formula	space group	system	method	remark	highest Γ-point phonon frequency [cm^-1]
ordered Si₀.₅Ge₀.₂₅Sn₀.₂₅	Pm, #6	+4.5% biaxial strain in the (010) plane, other dimensions held	DFT (r2SCAN)	without LO-TO splitting	404
CdHgAsI	R3m, #160	-	PET-MAD-S 1.6 (machine-learned potential)	without LO-TO splitting	206